With optB86b-vdW on r2SCAN geometries, we obtain for Zr substituting for Mo (Zr_Mo) in MoP (space group P6̄m2, #187) (chemical potentials bounded by the elemental phases or spontaneous vacancy formation, competing compounds not considered) (remark: not checked against measurements) a solution energy of Zr under Mo-rich conditions, relative to bulk Zr of -0.77 eV and a solution energy of Zr under P-rich conditions, relative to bulk Zr of -2.14 eV.
Calculations on the bound Cl–vacancy pair, with the vacancy on the Zr site, in ZrSi₂ (space group Cmcm, #63) (Cl at Zr vacancy, 3 Zr and 7 Si neighbours, host Si displaced off lattice sites, vacancy formation included, Cl from HCl releasing H₂, elemental Zr reference) with PBEsol on rescaled r2SCAN geometries (remark: not checked against measurements) yield an E_sol (no ZPE) of 6.19 eV and a solution energy including r2SCAN zero-point energy of 6.18 eV.
With PBEsol on r2SCAN geometries, we obtain for Ir_i in amorphous Al₂SiO₅ (q = +3, EF = Eg/2 above the VBM, average of the lowest-energy sites of all cells) (remark: not checked against measurements; a learned potential made the glass) a solution energy with bulk iridium as the reference state of 6.74 eV and a solution energy relative to an isolated Ir atom of -1.64 eV.
Calculations on one N2 molecule in amorphous Al3O3N (at one cell's lowest site, centred 2.11 Å from the nearest atom of the undisturbed glass, closest contact N to Al 2.33 Å) with r2SCAN+rVV10 (remark: not checked against measurements; a learned potential made the glass; for the intact gas, which may also react with the glass) yield a solution energy (relative to the free gas, negative if bound) of 2.26 eV and a ZPE term in the dissolution energy of 0.08 eV.
Calculations on an extra Ge atom in amorphous ZrO2 (charge 0, mean over cells' lowest sites) with HSE06 on r2SCAN geometries (remark: not checked against measurements; a learned potential made the glass; charge or spin leaves the guest in some cells) yield a solution energy relative to an isolated Ge atom of -1.19 eV.
Calculations on a single Ir interstitial in amorphous SiO₂ containing one OH group for every six Si atoms (q = -1, EF = Eg/2 above the VBM, average of the lowest-energy sites of all cells) with HSE06 on r2SCAN geometries (remark: not checked against measurements; the glass is a bond-switching model) yield a solution energy relative to an isolated Ir atom of -1.38 eV.
With r2SCAN+rVV10 on r2SCAN geometries, we obtain for interstitial Co in amorphous BN with sp²-hybridized bonding (q = +2, EF = Eg/2 above the VBM, average of the lowest-energy sites of all cells) (remark: not checked against measurements; the glass is a bond-switching model; the glass settled further in some cells) a solution energy with bulk cobalt as the reference state of 2.17 eV and a solution energy relative to an isolated Co atom of -2.72 eV.
Calculations on Co_i in amorphous Ge₂As₃Se₅ (q = 0, average of the lowest-energy sites of the cells) with DFT (r2SCAN) (remark: not checked against measurements; a learned potential made the glass; the guest binds to a flaw of the glass in some cells; the glass settled further in some cells) yield a solution energy with bulk cobalt as the reference state of 0.18 eV and a solution energy relative to an isolated Co atom of -4.45 eV.